Formula; Case; Functional; Remark; Length of the shortest adsorbate-to-surface O-Ru bond [angstrom]; Maximum change in O–O bond length upon adsorption [angstrom]
O3 on H-covered Ru(0001) (θ_H = 1 ML, fcc hollows); intact molecule, surface coverage 0.99 nm^-2; r²SCAN+rVV10; "at best metastable, as a reacted form is lower in r2SCAN+rVV10; a bond of the surface opens"; 2.02; 0.162